Calculations on RuAl5 (space group P-62m) with r²SCAN yield a D(EF) of 0.39 per eV per atom.